DFT results

PBE+D3(BJ) gives KBH₈O₇ [P-1, triclinic] an atomic volume of 9.4 Å3/atom.
optB88-vdW predicts that hafnium molybdenum lead sulfide (HfMoPb₂S₄) [P-6m2, hexagonal] (+4.5% [1-100] uniaxial strain) has an atomic volume of 23.6 Å3/atom.